We ran MEAM (force field) on CoCr2 (space group Fd-3m, no. 227) and found that its volume is 13 Å³ per atom. We ran DFT-PBEsol on Al2Ir2NiTa3Zn (space group Amm2, no. 38) (remark: doubtful) and found that its electron-phonon coupling constant λ is 0.452. When Be2Mg2SeTe3 (space group P-4m2, no. 115) is calculated with DFT (LDA), the mean electron mass is 0.31 electron masses. We ran MACE-MPA-0 (machine-learned potential) on Ce2CoFe3P4 (space group C222, no. 21) and found that its elastic Debye temperature is 438.1 K. We ran DFT-r2SCAN on KS3Tl (space group Cmc21, no. 36) (shear strain of +3.38% between the [001] and [010] directions) and found that its energy relative to the unstrained cell is 0.816 meV/atom and its shear stress is 0.286 GPa. When L12 NbRu3 (space group Pm-3m) (+2% uniaxial strain along [001]) is calculated with DFT-HSE06, the theoretical band gap is 0.0 eV. In the lab, unstrained NbRu3 (phase not stated) shows a band gap of 0 eV (a metal, no gap). We ran DFT-HSE06 on Na2PbS3SeTh (space group Pm, no. 6) and found that its theoretical smallest direct gap is 2.597 eV, its hole mass (harmonic mean over directions) is 0.743 m_e, its shear modulus (Hill average) is 21.87 GPa, its Young's modulus (Hill average) is 55.07 GPa, its Poisson's ratio (Hill average) is 0.259 and its longitudinal speed of sound in a polycrystal is 3.566 km/s. We ran r²SCAN+SOC on CdSi (space group Cmcm) and found that its energy of formation is 0.3 eV per atom. When CdHg3O4 (space group Pm, no. 6) ((010) in-plane biaxial strain of +2%, no out-of-plane cell relaxation) is calculated with rVV10 (remark: without LO-TO splitting), the top optical phonon is 517 cm⁻¹. We ran N12 on O2SSc2 (space group P-3m1, no. 164) (uniaxial strain ∥ [0001]: -4.5%) and found that its theoretical smallest direct gap is 3.072 eV. When BiNbO4 (space group C2, no. 5) (lattice parameters set to BiVO4 values) is calculated with r²SCAN+SOC, the theoretical band gap is 3.3 eV. Experiment gives unstrained BiNbO4 (phase not stated) a band gap of 2.6 eV. When MgGa2Se3Te (space group P1) (+1.5% uniaxial strain along [010]) is calculated with DFT (LDA), the energy relative to the unstrained cell is 0.580 meV/atom and the uniaxial stress, positive in tension is 0.491 GPa. We ran MACE-MPA-0 (machine-learned potential) on As2MoV (space group P-3m1, no. 164) (remark: without LO-TO splitting) and found that its top optical phonon is 273 cm⁻¹. We ran MACE-MPA-0 (machine-learned potential) on N5Nb4V (space group Amm2, no. 38) and found that its lowest optical phonon at the zone centre (negative if imaginary) is 152.6 cm⁻¹. When AlB2-type B2V (shear strain of +4.5% between the [0001] and [1-100] directions) is calculated with DFT (LDA), the lowest optical phonon at the zone centre (negative if imaginary) is 449.2 cm⁻¹. We ran vdW-DF3-opt2 on HfMgO4Zn (space group Cm, no. 8) and found that its volume is 13 Å³ per atom. We ran PBE0@PBE on LaTeCl (space group P63mc) and found that its theoretical smallest direct gap is 4.361 eV. We ran GW (G₀W₀@HSE06) on HgSe2Zn (space group Cm, no. 8) (external pressure of 2 GPa) and found that its theoretical smallest direct gap is 1.164 eV. We ran DFT-HSE06 on Ta4W5 (space group P-3m1) and found that its density of states within about 0.2 eV of the Fermi level is 0.525 states/eV per atom. When PTa (space group P-62m, no. 189) is calculated with DFT-HSE06, the lowest optical phonon at the zone centre (negative if imaginary) is 42.24 cm⁻¹. We ran PET-OMat-S (machine-learned potential) on Hg3SSe2 (space group P3m1, no. 156) (external pressure of 8 GPa) and found that its lowest optical phonon at the zone centre (negative if imaginary) is 10.78 cm⁻¹. When InLaN3Sc (space group Imm2, no. 44) is calculated with DFT-PBEsol (remark: doubtful: the gap is so narrow that the bands may be inverted), the hole mass (harmonic mean over directions) is 0.617 m_e. When A15 IrNb3 ((001) in-plane biaxial strain of +1%, no out-of-plane cell relaxation) is calculated with DFT-PBEsol (remark: without LO-TO splitting), the top optical phonon is 289 cm⁻¹. We ran DFT-HSE06 on CuGaTa4 (space group I422, no. 97) and found that its density of states within about 0.2 eV of the Fermi level is 0.414 states/eV per atom, its shear modulus (Hill average) is 109.4 GPa, its Young's modulus (Hill average) is 279.5 GPa, its elastic constant C11 is 317.6 GPa, its elastic constant C12 is 170.9 GPa and its elastic constant C13 is 128.9 GPa. When C4SiTiV2 (space group P3m1, no. 156) (uniaxial strain ∥ [0001]: +2.25%) is calculated with WC, the volume is 12 Å³ per atom. We ran DFT-r2SCAN on Mg2P2Sr (space group P-3m1, no. 164) (uniaxial strain ∥ [0001]: +2.4%) and found that its mean transverse strain is -0.413 %. We ran DFT-PBEsol on Al2InNP2 (space group Imm2, no. 44) (remark: doubtful) and found that its mean electronic relative permittivity is 8.963 and its long-wavelength refractive index (mean over directions) is 2.994. When O3RaTi (space group Pm-3m, no. 221) is calculated with DFT (LDA), the lowest optical phonon at the zone centre (negative if imaginary) is -230.5 cm⁻¹, the mean electronic relative permittivity is 7.080, the long-wavelength refractive index (mean over directions) is 2.661 and the birefringence (extraordinary less ordinary index) is 0.000. When Cu2K2S4Th (space group C2/m, no. 12) (external pressure of 3 GPa) is calculated with DFT-HSE06, the volume is 22 Å³ per atom. When orthorhombic GeN2Zn (uniaxial strain ∥ [100]: -2%) is calculated with GLLB-SC, the theoretical band gap is 3.1 eV. Measurements on unstrained GeN2Zn (Pna21) find a band gap of 3.4 eV (photoluminescence). When Cd5Hg2S6Se (space group Imm2, no. 44) is calculated with DFT-PBEsol (remark: doubtful: the gap is so narrow that the bands may be inverted), the mean electron mass is 0.05 electron masses. When AgLaTe (space group P4/nmm, no. 129) is calculated with DFT-PBEsol, the lowest optical phonon at the zone centre (negative if imaginary) is 34.22 cm⁻¹.